Calculated properties

[r2SCAN ΔSCF on r2SCAN+rVV10 geometries] bare Si0.5Ge0.5(100) slab with surface dimers buckled in a p(2 × 2) pattern, Cl atom (bonded to Al; one of 2 alike) of intact adsorbed AlCl3, coverage 0.82 per nm² (remark: its lab check passed, but had no case like this; one random arrangement of the alloy): EB(Cl 2p3/2) (adsorbate-free surface E_vac = 0, calibrated to one experimental line) = 203.91 eV
[PBEsol ΔSCF on r2SCAN+rVV10 geometries] rutile SnO2(110) fluorinated to 4.7 bridging and 4.7 terminal F atoms nm⁻², Cl atom (in Cl2MoO2; bonded to Mo; one of 2 alike) of reacted MoO2Cl2 (turned into Cl2FMoO2 (with F from the slab, on F and Sn)), coverage 0.78 per nm² (remark: its lab check passed, but had no case like this; other products may be lower): EB(Cl 2p3/2) (adsorbate-free surface E_vac = 0, calibrated to one experimental line) = 204.71 eV